O on the F site in cubic Cs4HF3 (Pm-3m, #221) (1 of 12 replaced) was studied in DFT (PBEsol) (remark: doubtful: the moment doesn't fit the electron count, so bands are partly filled on this k-mesh), where its calculated widest gap near the Fermi level equals 3.020 eV and its calculated gap between filled and empty levels equals 0.000 eV.
trigonal BaGaSnH (P3m1, #156) was studied in hybrid DFT (HSE06), where its calculated widest gap near the Fermi level equals 0.823 eV and its calculated gap between filled and empty levels equals 0.823 eV.
Cl substituting for S in Lu2S2Te (Immm) (1 in 10) was studied in hybrid DFT (HSE06), where its calculated widest gap near the Fermi level equals 2.357 eV and its calculated gap between filled and empty levels equals 0.000 eV.
orthorhombic CuIrGeS4 (Imma, #74) was studied in sX-LDA, where its calculated widest gap near the Fermi level equals 1.150 eV and its calculated gap between filled and empty levels equals 1.150 eV.
Ru on the Mg site (site 1 of 2) in trigonal Mg2SiO4 (P-3m1, #164) (1 of 8 replaced) was studied in DFT-LDA (remark: doubtful), where its calculated widest gap near the Fermi level equals 2.862 eV. Measurements on undoped Mg2SiO4 (forsterite, Pnma) find a band gap of 8.7 eV (300 K, normal-incidence specular reflectance).
Within hybrid DFT (HSE06), Cd on the Na site in hexagonal NaH3PNO3 (P63, #173) (1 of 6 replaced) is found to have a calculated widest gap near the Fermi level of 4.109 eV, a calculated gap between filled and empty levels of 1.257 eV, a net spin moment of the cell of 1 μB and a largest spin moment on one atom of 0.405 μB.
Within r2SCAN0, a neutral Gd vacancy (site 1 of 2) in triclinic Gd2V2O7 (P-1, #2) (44-atom host supercell) (remark: not the ground state; doubtful) is found to have a calculated widest gap near the Fermi level of 2.140 eV.
SOD-ZnO was studied in DFT (PBEsol), where its calculated widest gap near the Fermi level equals 0.997 eV and its calculated gap between filled and empty levels equals 0.997 eV. As measured, ZnO (phase not stated) has a band gap of 3.25 eV (host of activated phosphor).
Pd on the Cu site in wurtzite-stannite Cu2MnSiSe4 (1 of 8 replaced) was studied in hybrid DFT (HSE06), where its calculated widest gap near the Fermi level equals 1.036 eV, its calculated gap between filled and empty levels equals 1.036 eV, its net spin moment of the cell equals 19 μB and its largest spin moment on one atom equals 4.546 μB.
Within hybrid DFT (HSE06), Hg on the Ag site in tetragonal AgCd2InSe4 (I-42m, #121) (1 of 4 replaced) is found to have a calculated widest gap near the Fermi level of 0.908 eV and a calculated gap between filled and empty levels of 0.000 eV.
Within hybrid DFT (HSE06), rhombohedral CsRb2Ag3Bi2 (R-3m, #166) is found to have a calculated widest gap near the Fermi level of 1.559 eV and a calculated gap between filled and empty levels of 1.559 eV.
A neutral Se vacancy in BaTeSe2 (C2/c) (32-atom cell) was studied in HISS, where its calculated widest gap near the Fermi level equals 1.404 eV and its calculated gap between filled and empty levels equals 1.404 eV.
Within hybrid DFT (HSE06), Ti on the Sc site (site 1 of 2) in orthorhombic MgSc2SnN4 (Pmm2, #25) (1 of 8 replaced) is found to have a calculated widest gap near the Fermi level of 1.582 eV and a calculated gap between filled and empty levels of 0.000 eV.
Ge on the C site (site 2 of 3) in monoclinic GaSi3C3N (Pm, #6) (1 of 12 replaced) was studied in hybrid DFT (HSE06), where its calculated widest gap near the Fermi level equals 2.990 eV and its calculated gap between filled and empty levels equals 2.990 eV.
P on the N site (site 1 of 4) in monoclinic Al2B5N7 (C2, #5) (doped with 3.57% phosphorus) was studied in hybrid DFT (HSE06), where its calculated widest gap near the Fermi level equals 4.092 eV and its calculated gap between filled and empty levels equals 4.092 eV.
Te substituting for P (site 1 of 2) in SrP (P-62m) (1 in 18) was studied in hybrid DFT (HSE06) (remark: doubtful: a missing or small moment may come from starting with too little spin, or none), where its calculated widest gap near the Fermi level equals 0.697 eV and its calculated gap between filled and empty levels equals 0.000 eV.
Sc on the Hf site (site 2 of 2) in tetragonal Hf3ZrO8 (I-42m, #121) (1 of 12 replaced) was studied in DFT (PBEsol), where its calculated widest gap near the Fermi level equals 4.363 eV and its calculated gap between filled and empty levels equals 0.000 eV.
A neutral Cs vacancy (site 4 of 4) in monoclinic Cs4Sb2O5 (Cm, #8) (44-atom host supercell) was studied in WC, where its calculated widest gap near the Fermi level equals 2.978 eV and its calculated gap between filled and empty levels equals 0.000 eV.
Within hybrid DFT (HSE06), neutral interstitial Cu in monoclinic Ga6PAs5 (C2, #5) (36-atom host supercell) is found to have a calculated widest gap near the Fermi level of 1.419 eV and a calculated gap between filled and empty levels of 0.000 eV.
A neutral Zn-on-Cd antisite in CdZnTe2 (P3m1) (36-atom cell) was studied in HISS+SOC, where its calculated widest gap near the Fermi level equals 1.705 eV and its calculated gap between filled and empty levels equals 1.705 eV.
Within optB88-vdW, Se substituting for S (next to 2 Au) in LaAuS2 (Pc) (1 in 16) is found to have a calculated widest gap near the Fermi level of 1.738 eV and a calculated gap between filled and empty levels of 1.738 eV.
Zn on the Mg site in tetragonal MgAg2SnTe4 (I-42m, #121) (1 of 5 replaced) was studied in TPSSh, where its calculated widest gap near the Fermi level equals 0.677 eV and its calculated gap between filled and empty levels equals 0.677 eV.
Within hybrid DFT (HSE06), a neutral Mg vacancy in tetragonal BaMg2Bi2 (I4/mmm, #139) (45-atom host supercell) is found to have a calculated widest gap near the Fermi level of 0.403 eV.
Se on the S site (site 1 of 4) in triclinic Tl3Cu3Ta2S8 (P1, #1) (1 of 16 replaced) was studied in hybrid DFT (HSE06), where its calculated widest gap near the Fermi level equals 2.851 eV and its calculated gap between filled and empty levels equals 2.851 eV.